{"formula": "4-atom Ru nanocluster on bare Si-Co-Si-terminated CoSi₂(111)", "case": "most stable isomer lying flat on the surface", "xc": "r²SCAN+rVV10", "remark": "the flat form isn't level", "closest Ru···Ru contact within the cluster [angstrom]": 2.48, "shortest bond length to surface Si [angstrom]": 2.34, "q_B(cluster) [e]": -2.08, "m_s of the cluster (Hirshfeld, net) [Bohr magnetons]": 1.5, "adhesion energy of the cluster to the support, without cluster relaxation energy (positive = attractive) [eV]": 19.11}